formula & case & method & remark & nearest surface Mo distance from adsorbate N [Å] & max. C-N bond length (adsorbate) [Å] & N–N bond length in the adsorbate [Å] \\
\hline
(CH3)2NNH2 coadsorbed with acac on Mo(110) (acac preadsorbed at 2.3 nm⁻²) & 1.75 nm² cell, acac: acetylacetonate & rev-vdW-DF2 & the layer has a lower arrangement that the search missed & 2.29 & 1.48 & 1.48 \\